Calculated properties

## hcp Ru(0001) / AlAu2-terminated P21/m AuAl(101) junction, from bottom to top, interface supercell of 10:2 surface cells, strain no more than 2.7%, close-packed rows 8° off those of the crystal before
PBEsol + Landauer transport results
remark: the same calculation in r2SCAN missed its lab check on sharp joins of pure metals; an idealized interface; may not be converged
specific resistance: 2.24 fΩ m²
mean electron reflection probability (incident from the lower Ru): 82.3 %
mean electron reflection probability (incident from the upper AuAl): 50.4 %
Landauer conductance per area: 0.2968 ×10¹⁵ S/m²

## Σ11 (995)/(-3 -3 13)[1-10] asymmetric tilt grain boundary in fcc Al
r2SCAN + Landauer transport results
remark: this method missed its lab check; a lower structure may exist
specific resistance: 0.404 fΩ m²
mean electron reflection probability (incident from the (995) grain): 34.8 %
mean electron reflection probability (incident from the (-3 -3 13) grain): 38.0 %
Landauer conductance per area: 0.9013 ×10¹⁵ S/m²

## the fcc Cu(111) / 2 atomic planes of rock-salt TiN(001) / fcc Cu(111) junction, listed from the bottom up, matched at 5:3:5 surface cells, strained by up to 2.3%, each crystal's close-packed rows turned from the last one's by 14° then 14°, the two leads aligned
PBEsol + Landauer transport results
remark: the same calculation in r2SCAN missed its lab check on sharp joins of pure metals; an idealized interface
specific resistance: 1.24 fΩ m²
mean electron reflection probability: 58.0 %
Landauer conductance per area: 0.4690 ×10¹⁵ S/m²

## asymmetric 27.8° grain boundary (2 -8 7)/(-10 4 1) (Σ13) in fluorite PtAl2
PBEsol + Landauer transport results
remark: the same calculation in r2SCAN missed its lab check on pure metals' clean boundaries; may depend on the cell's size; may not be converged
specific resistance: 0.934 fΩ m²
mean electron reflection probability (incident from the (2 -8 7) grain): 45.5 %
mean electron reflection probability (incident from the (-10 4 1) grain): 46.3 %
Landauer conductance per area: 0.4914 ×10¹⁵ S/m²

## the asymmetric 48.2° grain boundary (5 -7 1)/(-1 -1 1) (Σ15) in L12 Al3Lu
r2SCAN + Landauer transport results
remark: this method missed its lab check on pure metals' clean boundaries; a form of nearly equal energy has another resistance
specific resistance: 1.99 fΩ m²
mean electron reflection probability (incident from the (5 -7 1) grain): 53.5 %
mean electron reflection probability (incident from the (-1 -1 1) grain): 51.5 %
Landauer conductance per area: 0.2632 ×10¹⁵ S/m²

## Σ5 (210)[001] symmetric tilt grain boundary in bcc W
r2SCAN + Landauer transport results
remark: this method missed its lab check; may not be converged
specific resistance: 1.41 fΩ m²
mean electron reflection probability: 54.6 %
Landauer conductance per area: 0.3872 ×10¹⁵ S/m²

## fcc-Rh Σ13 symmetric tilt GB with boundary plane (320) and misorientation axis [001]
PBEsol + Landauer transport results
remark: the same calculation in r2SCAN missed its lab check
specific resistance: 0.249 fΩ m²
mean electron reflection probability: 36.7 %
Landauer conductance per area: 1.474 ×10¹⁵ S/m²

## the fcc Cu(111) / Al3-terminated C15 Al2Ca(111) junction, listed from the bottom up, matched at 19:4 surface cells, strained by up to 1.2%, each crystal's close-packed rows turned from the last one's by 23°
r2SCAN + Landauer transport results
remark: this method missed its lab check on sharp joins of pure metals; an idealized interface; a layer is distorted or partly rebuilt
specific resistance: 0.969 fΩ m²
mean electron reflection probability (incident from the lower Cu): 59.5 %
mean electron reflection probability (incident from the upper Al2Ca): 27.7 %
Landauer conductance per area: 0.4499 ×10¹⁵ S/m²

## the fcc Ir(001) / 6.8 N atoms per nm² / fcc Ir(001) junction, listed from the bottom up, close-packed rows parallel
LAK + Landauer transport results
remark: the same calculation in r2SCAN missed its lab check on sharp joins of pure metals; an idealized interface
specific resistance: 0.583 fΩ m²
mean electron reflection probability: 53.6 %
Landauer conductance per area: 0.9197 ×10¹⁵ S/m²

## the Al-terminated θ-CuAl2(110) / 1 atomic plane of rock-salt TiN(001) / Al-terminated θ-CuAl2(110) junction, listed from the bottom up, matched at 5:12:5 surface cells, strained by up to 2.8%, each crystal's close-packed rows turned from the last one's by 16° then 16°
PBEsol + Landauer transport results
remark: the same calculation in r2SCAN missed its lab check on sharp joins of pure metals; an idealized interface
specific resistance: 1.86 fΩ m²
mean electron reflection probability: 63.2 %
Landauer conductance per area: 0.3400 ×10¹⁵ S/m²

## bcc-W(110)/Ta₂N/bcc-W(110) with a roughly 10 Å melt-quenched Ta₂N layer, ground state among 3 small samples only, first-named layer at the bottom, close-packed rows parallel across the stack
PBEsol + Landauer transport results
remark: the same calculation in r2SCAN missed its lab check on sharp joins of pure metals; a learned potential made the glass; the film is partly ordered
specific resistance: 3.65 fΩ m²
mean electron reflection probability: 76.4 %
Landauer conductance per area: 0.2096 ×10¹⁵ S/m²

## Σ33 (441)[1-10] symmetric tilt grain boundary in rock-salt TiN
LAK + Landauer transport results
remark: the same calculation in r2SCAN missed its lab check on pure metals' clean boundaries
specific resistance: 0.717 fΩ m²
mean electron reflection probability: 47.8 %
Landauer conductance per area: 0.6674 ×10¹⁵ S/m²

## (2 1̄ 3̄)//(3̄ 1 1̄6) asymmetric boundary (82°) in Os₂Al₃-structured Ru₂Al₃
LAK + Landauer transport results
remark: the same calculation in r2SCAN missed its lab check on pure metals' clean boundaries; a form of nearly equal energy has another resistance
specific resistance: 3.79 fΩ m²
mean electron reflection probability (incident from the (2 -1 -3) grain): 66.6 %
mean electron reflection probability (incident from the (-3 1 -16) grain): 58.9 %
Landauer conductance per area: 0.1654 ×10¹⁵ S/m²

## asymmetric 52.2° grain boundary (3 -4 0)/(2 -11 10) (Σ75) in fcc Au
LAK + Landauer transport results
remark: the same calculation in r2SCAN missed its lab check; may depend on the cell's size; may not be converged
specific resistance: 0.223 fΩ m²
mean electron reflection probability: 16.7 %
Landauer conductance per area: 0.7498 ×10¹⁵ S/m²

## (111)[11̄0] symmetric tilt grain boundary in C11b MoSi₂
LAK + Landauer transport results
remark: the same calculation in r2SCAN missed its lab check on pure metals' clean boundaries; sensitive to the cell, as the crystal has few channels
specific resistance: 14.9 fΩ m²
mean electron reflection probability: 62.1 %
Landauer conductance per area: 0.04176 ×10¹⁵ S/m²

## Σ3 (112)[1-10] symmetric tilt grain boundary in fluorite NiSi2
LAK + Landauer transport results
remark: the same calculation in r2SCAN missed its lab check on pure metals' clean boundaries
specific resistance: 2.19 fΩ m²
mean electron reflection probability: 54.0 %
Landauer conductance per area: 0.2463 ×10¹⁵ S/m²